Computed values

- α-cristobalite SiO2(101) surface with 4.9 single silanol groups per nm², band of the O-H stretch of OH bonded to Si (one mode per cell) at the reacting site after the step O-MoOCl3* + H2S → O-MoOCl2(SH)* + HCl (earlier: MoOCl4 binds at O-H and loses Cl as HCl), 1.6 nm² cell: rev-vdW-DF2 (remark: the product may have lower forms) mean internuclear distance r of the bonds taking part in the stretch 0.972 Å